[revTPSS] rutile VO₂, under biaxial strain of -1.2% in the (001) plane: density of states within about 0.2 eV of the Fermi level = 0.480 states/eV per atom, spin polarisation near the Fermi level = 99.93 %, largest spin moment on one atom = 1.065 μB
[PBE+rVV10L] ordered Ga₂Se₁.₅Te₁.₅ (space group P2/m), with the lattice vectors of Al₄Se₃Te₃: density of states within about 0.2 eV of the Fermi level = 0.366 states/eV per atom
[DFT-PBE] TiMoRu₂ (space group P4/mmm): density of states within about 0.2 eV of the Fermi level = 0.745 states/eV per atom, mean Fermi velocity = 4.406 10⁵ m/s
[DFT-PBEsol] Ta₂ZrMoC₂ (space group P3m1): density of states within about 0.2 eV of the Fermi level = 0.570 states/eV per atom
[DFT (LDA)] delta-HfN: density of states within about 0.2 eV of the Fermi level = 0.310 states/eV per atom, mean Fermi velocity = 10.79 10⁵ m/s
[optB88-vdW] TaZrN2 (space group P3m1): density of states within about 0.2 eV of the Fermi level = 0.734 states/eV per atom, mean Fermi velocity = 2.842 10⁵ m/s
[PW91] hexagonal Ni2In (space group P63/mmc) (remark: doubtful: the average over energy may be far from the value at the Fermi level itself, and can even change the other way): density of states within about 0.2 eV of the Fermi level = 0.655 states/eV per atom
[WC] Hf₂Zr₂C₃N (space group R3̄m), (101̄0) in-plane biaxial strain of +1.6%, no out-of-plane cell relaxation: density of states within about 0.2 eV of the Fermi level = 0.175 states/eV per atom
[SCAN] LaNi₂Sn₂ (space group I4/mmm): density of states within about 0.2 eV of the Fermi level = 0.759 states/eV per atom
[rev-vdW-DF2] TaSe₂ (space group R3̄m): density of states within about 0.2 eV of the Fermi level = 0.523 states/eV per atom, mean Fermi velocity = 5.293 10⁵ m/s
[rev-vdW-DF2] ZrSi₃C₄ (space group Pm), under an applied pressure of 3 GPa: density of states within about 0.2 eV of the Fermi level = 0.241 states/eV per atom
[DFT-PBE] BaVS₃ (space group P6₃/mmc), with the lattice vectors of BaZrS₃: density of states within about 0.2 eV of the Fermi level = 0.458 states/eV per atom, spin polarisation near the Fermi level = 89.31 %, largest spin moment on one atom = 1.071 μB
[DFT (LDA)] Zr₂SSe₂Te, nanosheet, under an in-plane biaxial strain of +2% (remark: doubtful): density of states within about 0.2 eV of the Fermi level = 0.090 states/eV per atom
[r²SCAN+rVV10] Pt₃CoGeSi₃ (space group Pm), (001) in-plane biaxial strain of -1.5%, no out-of-plane cell relaxation: density of states within about 0.2 eV of the Fermi level = 0.262 states/eV per atom
[DFT (r2SCAN)] PdNiAuZn (space group F-43m) (remark: doubtful): density of states within about 0.2 eV of the Fermi level = 0.522 states/eV per atom
[PBE+D3(BJ)] 1T-PtSe2 (space group P-3m1), at 2 GPa: density of states within about 0.2 eV of the Fermi level = 0.241 states/eV per atom
[DFT-PBE] SrZrPd₄Al₄ (space group P4mm), with the lattice vectors of SrZrPd₄Ga₄: density of states within about 0.2 eV of the Fermi level = 0.666 states/eV per atom
[r²SCAN+rVV10] Zr₅C₂N₃ (space group C2/m): density of states within about 0.2 eV of the Fermi level = 0.266 states/eV per atom
[DFT-PBEsol] Ru3Ir (space group Pmm2), +3% biaxial strain in the (001) plane: density of states within about 0.2 eV of the Fermi level = 0.924 states/eV per atom
[revPBE] BaTi₂HfO₆ (space group P4/mmm): density of states within about 0.2 eV of the Fermi level = 0.483 states/eV per atom
[SCAN] Hf₂V₃N₅ (space group I4/mmm), with the lattice vectors of Hf₂Zr₃N₅: density of states within about 0.2 eV of the Fermi level = 0.819 states/eV per atom
[PBE+D3(BJ)] ScVAs₃I₃ (space group Pm), under biaxial strain of -2.4% in the (001) plane: density of states within about 0.2 eV of the Fermi level = 0.433 states/eV per atom, spin polarisation near the Fermi level = 62.06 %, largest spin moment on one atom = 1.977 μB, energy relative to the unstrained cell = 7.642 meV/atom, mean in-plane stress, positive in tension = -1.931 GPa
[DFT-PBE] CSi₇ (space group Amm2), +1% [010] uniaxial strain: density of states within about 0.2 eV of the Fermi level = 0.096 states/eV per atom
[revPBE] CoAu₂Cu (space group C2/m), (100) in-plane biaxial strain of +2%, no out-of-plane cell relaxation: density of states within about 0.2 eV of the Fermi level = 0.930 states/eV per atom, mean Fermi velocity = 2.761 10⁵ m/s, spin polarisation near the Fermi level = -70.45 %, largest spin moment on one atom = 1.764 μB
[PBE+D3(BJ)] Hf₂SSe₂Te (space group P3m1): density of states within about 0.2 eV of the Fermi level = 0.196 states/eV per atom
[PBE+D3(BJ)] MoNbSe₄ (space group P6̄m2), under biaxial strain of -0.8% in the (0001) plane: density of states within about 0.2 eV of the Fermi level = 0.463 states/eV per atom, energy relative to the unstrained cell = 1.878 meV/atom, mean in-plane stress, positive in tension = -1.678 GPa
[LAK] ordered TiSi₀.₇₅Ge₀.₂₅ (space group Fmmm), +2.4% [001] uniaxial strain: density of states within about 0.2 eV of the Fermi level = 0.546 states/eV per atom
[DFT (r2SCAN)] CaPtZnGa (space group R3m): density of states within about 0.2 eV of the Fermi level = 0.441 states/eV per atom, mean Fermi velocity = 6.232 10⁵ m/s
[SCAN] YRh₂Si₂ (space group I4/mmm): density of states within about 0.2 eV of the Fermi level = 0.386 states/eV per atom
[DFT (LDA)] TiNbRu4Al2 (space group R-3m), +1% biaxial strain in the (0001) plane, other dimensions held: density of states within about 0.2 eV of the Fermi level = 0.562 states/eV per atom
[DFT-PBE] Co₂Ni₂SiGe (space group P6̄m2), under an applied pressure of 6 GPa: density of states within about 0.2 eV of the Fermi level = 0.713 states/eV per atom
[SCAN] TaPbS₂ (space group P6₃/mmc), under biaxial strain of -0.8% in the (0001) plane (remark: doubtful): density of states within about 0.2 eV of the Fermi level = 0.363 states/eV per atom